DFT results

| Compound | System | Theory | Remark | E⁰ vs. standard hydrogen electrode [V] |
|---|---|---|---|---|
| aqueous half-reaction [Co(C2H7NO)(H2O)4]³⁺ + e⁻ ⇌ [Co(C2H7NO)(H2O)4]²⁺ | ligand, in any protonation state: ethanolamine | PBE0-D3(BJ)/SMD//B3LYP-D4 with 12 explicit outer waters | the method's mean absolute error on like measurements is 0.19 V | 1.62 |
| the aqueous half-reaction [Cu(C2F3O2)(H2O)5]⁺ + e⁻ ⇌ [Cu(C2F3O2)(H2O)3] + 2 H2O | ligand, in any protonation state: trifluoroacetate | LC-ωPBE-D3(BJ)/SMD//B3LYP-D4 with no outer waters and a literature proton hydration energy | the same calculation in ωB97M-V/SMD missed its lab check; the method's mean absolute error on like measurements is 0.44 V | 0.58 |
| aqueous half-reaction [Ir(OH)5(H2O)]⁻ + H⁺ + e⁻ ⇌ [Ir(OH)4(H2O)2]⁻ | - | r2SCAN-D4/SMD//B3LYP-D4 with 12 explicit outer waters | the method's mean absolute error on like measurements is 0.30 V | 0.31 |
| the aqueous half-reaction [CrO2Cl(OH)] + 2 H2O + 3 H⁺ + 3 e⁻ ⇌ [CrCl(OH)2(H2O)3] | - | ωB97M-V/SMD//B3LYP-D4 with no outer waters | this method missed its lab check; the method's mean absolute error on like measurements is 0.49 V | 1.52 |
| aqueous half-reaction [VOF3(H2O)2] + H⁺ + e⁻ ⇌ [VF3(OH)(H2O)2] | - | ωB97M-V/SMD//B3LYP-D4 with no outer waters | this method missed its lab check; the method's mean absolute error on like measurements is 0.49 V | 0.94 |
| aqueous half-reaction [Sn(H2PO4)(OH)3(H2O)2] + 2 H⁺ + 2 e⁻ ⇌ [Sn(HPO4)(H2O)3] + 2 H2O | ligand, in any protonation state: phosphate | ωB97M-V/SMD//B3LYP-D4 with 12 explicit outer waters plus a DLPNO-CCSD(T) correction found without them | the method's mean absolute error on like measurements is 0.09 V | 0.07 |
| aqueous half-reaction [RuOF4(H2O)] + 2 e⁻ ⇌ [RuF4(OH)2]²⁻ | - | ωB97M-V/SMD//B3LYP-D4 with no outer waters and a literature proton hydration energy | this method missed its lab check; the method's mean absolute error on like measurements is 0.49 V | 2.00 |
| aqueous half-reaction [Cr(OH)(H2O)5]²⁺ + e⁻ ⇌ [Cr(OH)(H2O)4]⁺ + H2O | - | LC-ωPBE-D3(BJ)/SMD//B3LYP-D4 with no outer waters and a literature proton hydration energy | the same calculation in ωB97M-V/SMD missed its lab check; the method's mean absolute error on like measurements is 0.44 V | -0.13 |